First-principles data

bare cubic TaN(100), distorted, surface Ta atom (bonded to 5 N, and to N of the adsorbate; 0.5 Å below the adsorbate-free surface's top heavy atom; one of 3 alike) beside intact adsorbed Hf(NEtMe)4, coverage 0.65 per nm²
functional: RPBE ΔSCF on r²SCAN+rVV10 geometries
remark: its lab check passed, but had no case like this; the thin slab distorts; the surface is metastable, as it has a lower form; the slab is probably too thin, so it may be 0.4 eV off; its calibration, in a metal, may not carry over
Ta 4f7/2 binding energy (referenced to the Fermi level, calibrated to one measured line): 23.82 eV

2H-aluminum nitride, (Hf_{Al}–V_{Al}) defect complex, charge -1, spin 1/2, about C1 symmetry, nucleus: Al with 4 N at 1.87 to 1.89 Å, 1.89 Å from the atom with the most spin
functional: DD-PBE0 on HSE06 geometries
remark: the sign means little, as η is near 1
²⁷Al nuclear quadrupole coupling constant (NQCC): -4.37 MHz

amorphous oxide of In and Ga in the atomic ratio 1:2, Ga atom (bonded to 4 O; 3.72 Å from the defect) at interstitial H (charge +1; as a hydroxyl; nearest metals Ga at 2.6 Å, Ga at 2.6 Å, Ga at 2.7 Å, Ga at 3.1 Å and In at 3.3 Å)
functional: r²SCAN
remark: not checked against measurements; a learned potential made the glass; includes a lasting rearrangement of the glass; without the cell's charged background, about 0.2 eV higher per unit of positive charge; with the core hole its sign may differ
initial-state Ga 1s core-level binding energy shift relative to the Ga average in the defect-free film: 0.04 eV
initial-state contribution to the Ga 1s binding energy shift, referenced to the same atom with no defect present: 0.30 eV

alpha-quartz SiO2 in P3221, P on Si's site next to S on O's site, in its lowest form at each charge
functional: r²SCAN
remark: not checked against measurements
E(+/-) - E_VBM: 4.78 eV
pressure derivative of the (+1/-1) level position above the valence-band maximum: 74 meV/GPa
pressure coefficient of the energy separation from the (+1/-1) level up to the CBM: 19 meV/GPa

amorphous oxide of In and Zn in the atomic ratio 2:1, O atom (bonded to 1 In and 3 Zn at 1.95 to 2.19 Å), defect-free, quenched sample 3
functional: r²SCAN with semicore states
remark: such values missed their lab check; a learned potential made the glass
C_Q (e²qQ/h) of ¹⁷O: -0.85 MHz

Ir(C2H4)(acac) + SiH2Cl2 → Ir(SiH2Cl)(C2H4)(acac)Cl (gas phase, oxidative addition), acac: acetylacetonate
functional: ωB97X-D3(BJ)
reaction entropy ΔSr (298 K, 1 bar): -182.6 J/(mol K)
ΔZPE of reaction: 7.2 kJ mol⁻¹

reaction Ni(CH2CHCH2)(Cp)* → Ni(cyclo[CCHCHCHCH])(CH2CHCH2)* + H* on Ni-terminated δ-Ni2Si(100) (axes b < a < c) precovered with 1.9 CH2CHCH2 per nm², 1.05 nm² cell
functional: harmonic transition-state theory on RPBE//rev-vdW-DF2
remark: the barrier may be too high, as the path starts above the reactants' lowest state; may be too fast, as any rise to the separated fragments isn't counted
log10(sr) at 300 °C, with sr the reactive sticking coefficient without blocking by the layer: -17.2

free-standing ZrO2 slab (parent phase: monoclinic P21/c, orientation: (-111), cation layers: 6), bare, doped with 1 Y for Zr and 1 interstitial H per 44 Å² cell, dopants in the outermost cation layer
functional: r²SCAN+rVV10
remark: not checked against measurements
solution energy for uptake of bixbyite Y2O3 and H2O and release of monoclinic ZrO2: -1.615 eV per Y
ΔE_vac(doped) − ΔE_vac(undoped) with ΔE_vac taken as dopant-side face minus far face: -0.84 eV